compound & space group & method & magnitude of e²qQ/h at the Ni site [MHz] & position of the highest-frequency peak in the nickel NQR spectrum [MHz] & EFG Vzz (Br) [×10²¹ V/m²] & ηQ(Br) & magnitude of e²qQ/h at the Br site [MHz] & position of the highest-frequency peak in the bromine NQR spectrum [MHz] \\
\hline
RbNiPuBr6 & No. 163 & r2SCAN+U & 0.505 & 0.257 & -14.6 & 0.86 & 109 & 60.7 \\